Calculated properties

We ran r²SCAN on HSE06 geometries on Se on C's site in 4H-SiC (P63mc) (4H polytype, charge +1, spin 1/2, on the hexagonal site of C, about Cs symmetry, nucleus: C with 4 Si at 1.84 to 1.89 Å, 1.84 Å from the atom with the most spin, mean of 2 alike) (remark: in a test radical the isotropic part was over 25% off the all-electron value) and found that its ¹³C isotropic hyperfine parameter a_iso is 24.5 MHz and its ¹³C anisotropic hyperfine parameter b (A∥ = a + 2b) is 1.93 MHz.